First-principles data

Crystal	Space group	Functional	Remark	E_f [eV per atom]
HfTi2SnO8	P3m1	DFT-r2SCAN	doubtful: it includes the strain energy of another functional's geometry	-2.85
orthorhombic Al3NiRu2	Cmmm	DFT-PBE	doubtful: it includes the strain energy of another functional's geometry	-0.70